First-principles data

[DFT (r2SCAN)] L12 LaSn₃: unscreened plasma energy of free electrons = 7.14 eV, lowest plasmon = 13.57 eV, plasmonic quality −ε1/ε2 at 633 nm = 0.64, sunlight absorbed by an opaque piece = 25 %, daylight through a 10 nm film = 19 %, mean interband ε2 from 800 to 2500 nm = 41
[r2SCAN+U] Na₁₀Mn₂O₉ [P-1, no. 2]: nearest neighbours (Mn–O) = 1.77 Å, nearest neighbours (Na–O) = 2.17 Å
[DFT (r2SCAN)] Hf4AuC2 [Cmcm]: electrons per atom (filled shells, Hf 5d) = 2.9, band centre from the Fermi level (filled shells, Hf 5d) = -2.71 eV, electrons per atom (filled shells, Au 5d) = 9.4, band centre from the Fermi level (filled shells, Au 5d) = -5.70 eV, electrons per atom (filled shells, C 2p) = 3.4, band centre from the Fermi level (filled shells, C 2p) = -3.20 eV
[DFT (r2SCAN)] MgAg₂Sb [P4/mmm, no. 123]: states at the Fermi level per eV per atom of its element (Ag 4d) = 0.039, states at the Fermi level per eV per atom of its element (Sb 5s) = 0.033, states at the Fermi level per eV per atom of its element (Sb 5p) = 0.40